DFT results

tantalum digermanide (TaGe2) in P6_222, #180 was studied in PBEsol, where its density of states within about 0.2 eV of the Fermi energy equals 0.371 states/eV per atom.
Within PET-OMAD-S (machine-learned potential), BaMg2SbBi in P3m1, #156 is found to have a Hill-averaged shear modulus GH of 21.89 GPa, a VRH Young's modulus of 54.51 GPa, an elastic tensor component C11 of 66.47 GPa, an elastic tensor component C12 of 21.99 GPa, an elastic tensor component C13 of 21.69 GPa and an elastic tensor component C33 of 58.03 GPa.
Rh2Cu3 in R-3m (+0.5% biaxial strain in the (0001) plane) was studied in r2SCAN (remark: without LO-TO splitting), where its highest-frequency Γ mode without LO–TO splitting equals 254 cm-1.
Within GAM, CsRbTlInTe2 in Pm, #6 is found to have an orientationally averaged effective hole mass (harmonic average) of 1.161 mₑ.
In2ZnHfN4 in Pm, #6 was studied in PBEsol (remark: doubtful: two programs disagree under PBEsol), where its formation enthalpy equals -0.4 eV per atom.
CaScGe2 in Amm2, #38 was studied in HSE06, where its calculated bandgap energy equals 0.0 eV.
Within PBEsol, SnGeSi4 in Imm2, #44 (external pressure of 0.5 GPa) is found to have a volume per atom of 22 Å³ per atom.
Within PET-OMat-S (machine-learned potential), PdCu4Sn in F-43m, #216 is found to have a frequency of the lowest Γ-point optical mode (negative values denote imaginary frequencies) of 46.95 cm-1.